Simulation summary

With HISS, we obtain for Hf4ZrCo5 (P4/mmm) a magnetic moment of 0.5 Bohr magnetons per atom.
Calculations on a (110)-oriented film of Ir2Co2NiAl5 (~8 Å thick ({101} of the parent tetragonal lattice), outermost Al replaced by Ag) with PBEsol+SOC yield a magnetic moment of 0.1 Bohr magnetons per atom.
Calculations on the (10-10) surface of GdAgSi (P-62m) (12.1 Å film) with HSEsol (remark: doubtful: it includes the strain energy of another functional's geometry) yield a surface energy of 1.6 J m-2.
With r²SCAN, we obtain for Co substituting for Pd (site 3 of 4) in Ca2ZrPd9 (P4/mmm) (1 in 18) an a-axis length of 4.075 angstrom, a unit-cell edge length c of 12.03 angstrom, a ⟨dNN⟩ (dopant site, 12-fold coordination) of 2.865 angstrom and a volumetric strain based on volume per atom of -0.515 %.